Compound	Symmetry	System	Theory	Remark	Gallium-69 contact hyperfine constant [MHz]	Dipolar hyperfine coupling T(⁶⁹Ga) (A∥ = A_iso + 2T) [MHz]
zinc-blende GaAs	F-43m	interstitial W, charge +2, spin 1, about C3v symmetry, nucleus: Ga with 4 As at 2.40 to 2.55 Å and 1 W at 2.56 Å, 2.56 Å from the atom with the most spin	DD-PBE0 on HSE06 geometries	the isotropic part lacks core polarization	-50.2	-0.35
zinc-blende GaP	F-43m	Cu on Ga's site, charge -1, spin 1/2, about C1 symmetry, nucleus: Ga with 4 P at 2.34 to 2.37 Å, 3.87 Å from the atom with the most spin	hybrid DFT (HSE06)	the isotropic part lacks core polarization	-31.9	-0.62
β-Ga2O3	-	beryllium-fluorine pair (Be_Ga–F_O), charge +1, spin 1/2, on the Ga site with 4 O at a mean 1.84 Å and the O site with 3 Ga at a mean 1.91 Å, about C1 symmetry, nucleus: Ga with 4 O at 1.81 to 1.93 Å, 1.93 Å from the atom with the most spin	PBEsol on HSE06 geometries	the isotropic part lacks core polarization	-59.5	-1.28
GaN	-	germanium-lithium pair (Ge_Ga–Li_Ga), charge 0, spin 1/2, about Cs symmetry, nucleus: Ga with 4 N at 1.93 to 1.95 Å, 1.94 Å from the atom with the most spin	DD-PBE0 on HSE06 geometries	the isotropic part lacks core polarization	-91.9	-0.95
monoclinic InGaZnO4	P2/m	hafnium-lithium pair (Hf_In–Li_Zn), Ga and Zn ordered in rows, charge +1, spin 1/2, on the In site with 6 O at a mean 2.19 Å, about C1 symmetry, nucleus: Ga with 5 O at 1.86 to 2.11 Å, 1.97 Å from the atom with the most spin, the lower in isotropic coupling's size of 2 such	DD-PBE0 on HSE06 geometries	the isotropic part lacks core polarization	-64.5	-1.02